First-principles data

DD-PBE0 predicts that H_i in amorphous InGaZnO4 (remark: a learned potential made the glass; not checked against measurements) has a site-to-site standard deviation of the minimum single-hop proton migration barrier to another O, q = +1 of 0.25 eV. transition-state theory on HSE06-D3(BJ)//r²SCAN+rVV10 gives the reaction Ru(C5H5)* + H2 → RuH* + CpH on methylated amorphous SiO2 (a model of SiOCH), with 2.8 Si-CH3 and 1.4 OH per nm², carrying the product of O-H* + RuCp2 → O-Ru(C5H5)* + CpH (1.45 nm² cell, gas at 10 Pa) (remark: not checked against measurements; a lower path may exist; a spin crossing wasn't calculated; its electronic state is in doubt; one patch of a glass that a learned potential made; the slab may have a lower form; with estimated vibrations) an Arrhenius activation energy of the reaction from the adsorbed state at 250 °C of 1.56 eV, a log10 k_fwd (k_fwd in s⁻¹, adsorbed reactant) at 250 °C of -1.9, a log10 of the back-reaction rate constant in s⁻¹ at 250 °C of 3.1 and a lg(rf / s⁻¹) per site, reverse reaction excluded, T = 250 °C of -8.1.